Calculated properties

- gaseous GeMe3(vinyl)⁺, doublet, cation of: trimethyl(vinyl)germane: ωB97X-D3(BJ) Hirshfeld spin pop. per CH3 ligand (max) 0.15, sum of Hirshfeld atomic spin populations over the vinyl ligand 0.76
- gaseous SnMe3(NHMe)⁻, doublet, anion of: trimethyl(methylamido)tin: ωB97X-D3(BJ) (remark: the ion is at best metastable) Hirshfeld spin pop. per CH3 ligand (max) 0.22, Hirshfeld spin population on the methylamido ligand 0.26